When an isolated neutral Mn–Au atom pair (lowest electronic state found) is calculated with scalar-relativistic r2SCAN, the energy of the highest occupied orbital at an internuclear distance of 0.3 Å is -6.21 eV, the energy of the highest occupied orbital at an internuclear distance of 0.35 Å is -5.86 eV, the energy of the highest occupied orbital at an internuclear distance of 0.4 Å is -4.32 eV, the energy of the highest occupied orbital at an internuclear distance of 0.45 Å is -4.41 eV, the energy of the highest occupied orbital at an internuclear distance of 0.5 Å is -4.38 eV and the energy of the highest occupied orbital at an internuclear distance of 0.6 Å is -5.27 eV.